Computed values

At the r2SCAN level, the Ru-Hf-Ga compound Ru2HfGa (space group Fm-3m, cubic) shows a volumetric mass density of 12.34 g cm⁻³, an energy above the convex hull of competing phases of 17 meV atom⁻¹, an atomization energy per atom of 6.09 eV per atom and a total DOS at the Fermi energy of 0.88 per eV per atom. According to r2SCAN, Li2CN2 (space group I4/mmm, tetragonal) has a high-frequency dielectric constant ε∞ of 2.62, a lowest optical phonon frequency of 288 cm^-1, a highest Γ-point phonon frequency including LO–TO splitting of 2218 cm^-1 and a 1/ε∞ − 1/ε_0 of 0.183. At the PBEsol level, Th3PaC4 (space group C2/m) shows a volumetric mass density of 11.33 g cm⁻³, an energy above the convex hull of competing phases of 18 meV atom⁻¹ and a total DOS at the Fermi energy of 0.61 per eV per atom. At the HSEsol level, Cu2Hg3Ga2S2Cl6 (space group C2/c) shows a calculated minimum direct band gap of 2.53 eV, a calculated Eg (with SOC) of 2.58 eV, a volumetric mass density of 4.61 g cm⁻³ and an energy above the convex hull of competing phases of 34 meV atom⁻¹.